First-principles data

S3Sc5Si2 in #59 was studied in DFT (r2SCAN), where its magnetic moment per atom equals 0.00 Bohr magnetons per atom.
Within DFT (r2SCAN), Ge3N5Nb in #164 (remark: the magnetic order is undecided) is found to have a magnetic moment per atom of 0.10 Bohr magnetons per atom.
Within DFT (r2SCAN), B8Ba4Cl3NaO18Sc2 in #102 is found to have a magnetic moment per atom of 0.00 Bohr magnetons per atom.
Within r²SCAN+D4, Pt2Al2GeO5(OH) in P3m1 is found to have a magnetic moment per atom of 0.00 Bohr magnetons per atom.
B2CTm in #166 was studied in DFT (r2SCAN) (remark: 4f moments left out), where its magnetic moment per atom equals 0.00 Bohr magnetons per atom.
N2ThZn in #8 was studied in hybrid DFT (HSE06), where its magnetic moment per atom equals 0.00 Bohr magnetons per atom.
Within DFT (r2SCAN), Cu2HgTiSe4 in P-42m is found to have a magnetic moment per atom of 0.00 Bohr magnetons per atom.
Au2O4PRb in #122 was studied in DFT (r2SCAN), where its magnetic moment per atom equals 0.00 Bohr magnetons per atom.
Within hybrid DFT (HSE06), ZnBeTe2 in P-4m2 is found to have a magnetic moment per atom of 0.00 Bohr magnetons per atom.
Within hybrid DFT (HSE06), ClLaTe in #129 is found to have a magnetic moment per atom of 0.00 Bohr magnetons per atom.
Fe3H22Th4 in #215 was studied in DFT (r2SCAN), where its magnetic moment per atom equals 0.00 Bohr magnetons per atom.
Within DFT (r2SCAN), Al4CoFe2Mn in #123 is found to have a magnetic moment per atom of 0.21 Bohr magnetons per atom.
Within r²SCAN+rVV10, AgIn5Se8 in #111 is found to have a magnetic moment per atom of 0.00 Bohr magnetons per atom.
Ba9O8 in #139 was studied in r²SCAN+rVV10, where its magnetic moment per atom equals 0.00 Bohr magnetons per atom.
TeO in P42/mmc was studied in hybrid DFT (HSE06), where its magnetic moment per atom equals 0.00 Bohr magnetons per atom.
CsK3O in #62 was studied in DFT (r2SCAN), where its magnetic moment per atom equals 0.00 Bohr magnetons per atom.